Simulation summary

Cd5HgSTe5 (Pmm2); PBEsol; electron effective mass 0.04 electron masses
Cl6PtS2 (P-1), at 4 GPa; LDA; electron effective mass 0.57 electron masses
OSn (Cmce), at 2 GPa; mBEEF; electron effective mass 0.28 electron masses
BiO2 (C2/c), +3% biaxial strain in the (001) plane, other dimensions held; r2SCAN; electron effective mass 0.85 electron masses
At6K2Te (I4/m); HSE06; electron effective mass 0.42 electron masses
CH4 (I-43m), at 1 GPa; non-SCC DFTB+LJ (tight binding) (remark: doubtful); electron effective mass 2.84 electron masses
Ba2BiLi2P (P-6m2); WC (remark: doubtful); electron effective mass 0.17 electron masses
O6Se2Zr (P-3m1), +1.5% biaxial strain in the (0001) plane; r2SCAN+D3(BJ) (remark: doubtful); electron effective mass 0.82 electron masses
HgPbSe2 (I-42d); vdW-DF3-opt2; electron effective mass 0.42 electron masses
15R-CSi (R3m), +0.75% shear strain between [11-20] and [1-100]; AK13 (remark: doubtful); electron effective mass 0.39 electron masses; vs measured: unstrained CSi (15R, R3m): electron mass 1 m_e
CdGaGeInN4 (I-4), -2% uniaxial strain along [100]; HSE06; electron effective mass 0.15 electron masses
Na3NbSe2Te2 (Fmm2); PBEsol; electron effective mass 0.79 electron masses
Cd5Zn3Se6Te2 (R3m); r2SCAN+D3(BJ) (remark: doubtful: the gap is so narrow that the bands may be inverted); electron effective mass 0.09 electron masses
NbO7Sb3 (C2221); LDA; electron effective mass 0.56 electron masses
Al3As6Ga2In (P3m1); r2SCAN+D3(BJ); electron effective mass 0.16 electron masses
Sb2STe2 (Cm); r2SCAN; electron effective mass 0.17 electron masses